KTaW3O12 (R-3) by HSE → atomic volume 16 A^3/atom
triclinic Cd7 In1 P16 (P1) by r2SCANh → atomic volume 23 A^3/atom